When diffusion of the interstitial O along the (112)[1-10] symmetric tilt grain boundary in θ-CuAl2 is calculated with RPBE (remark: not checked against measurements), the segregation energy from the same defect in bulk CuAl2 (negative if bound) is -0.23 eV.